First-principles data

rev-vdW-DF2 gives the band of the O-H stretch of OH bonded to Zn (one mode per cell) at the reacting site before the step Zn-O-H* + Hf(NMe2)4 → Zn-O-Hf(NMe2)3* + HNMe2 (earlier: ZnMe2 binds at O-H and loses Me as CH4, then H2O replaces the grafted group's Me with OH, releasing CH4) on α-cristobalite SiO₂(101) with a single-silanol density of 4.9 nm⁻² (1.6 nm² surface cell) (remark: such values missed their lab check in r2SCAN+rVV10) a harmonic wavenumber of 3696 cm-1.